Calculated properties

1. a free-standing (101) film of 12 cation layers cut from polar orthorhombic (Pca21) Hf0.5Zr0.5O2, polar axis c, Hf and Zr in alternate planes, bare: r²SCAN+rVV10 (remark: not checked against measurements; includes the effect of the field from its faces' net charge; it may have no barrier to the lower form; only metastable) excess stress per face along the cell's 5.04 Å edge (positive if tensile) -4.01 N/m, excess stress per face perpendicular to the cell's 5.04 Å edge (positive if tensile) 1.15 N/m, magnitude of the shear excess stress per face along the cell's 5.04 Å edge 0.24 N/m